formula & case & theory & remark & Bader effective charge of nitrogen in the ground state [e] & atoms-in-molecules (AIM) charge on N with the core vacancy present and its charge counted [e] \\
\hline
β-Si₃N₄ (0001) facet functionalized with NH₂ at 6.0/nm² and NH at 6.0/nm² & surface N atom (bonded to H and Si, and to Si of the adsorbate; donating an H bond to N; level with the adsorbate-free surface's top heavy atom) beside the adsorbed product of the step N-H* + N-SiH3* → (N)2SiH2* + H2 (earlier: SiH3(NiPr2) binds at N-H and loses NiPr2 as HNiPr2), θ = 0.67 nm⁻² & r2SCAN on r2SCAN+rVV10 geometries & the product may have lower forms & -2.00 & -1.58 \\